Simulation summary

We ran r2SCAN meta-GGA on Pt3Bi2Se2 (I213) and found that its crystallographic density D_x is 12.09 g/cm³, its signed distance to the hull of all other phases (positive above) is 22 meV atom⁻¹, its cohesion energy is 4.15 eV/atom and its density of states at the Fermi level is 0.22 per eV per atom.

We ran r2SCAN meta-GGA on PdIr2F9 (P-1) and found that its crystallographic density D_x is 7.22 g/cm³, its signed distance to the hull of all other phases (positive above) is 5 meV atom⁻¹ and its cohesion energy is 3.75 eV/atom.

We ran r2SCAN meta-GGA on Pt2ZrIn (Fm-3m) and found that its crystallographic density D_x is 13.69 g/cm³, its signed distance to the hull of all other phases (positive above) is 58 meV atom⁻¹, its cohesion energy is 5.77 eV/atom and its density of states at the Fermi level is 0.52 per eV per atom.

We ran r2SCAN meta-GGA on NdHf2N3 (P-3m1) and found that its crystallographic density D_x is 11.47 g/cm³, its signed distance to the hull of all other phases (positive above) is -6 meV atom⁻¹ and its density of states at the Fermi level is 0.20 per eV per atom.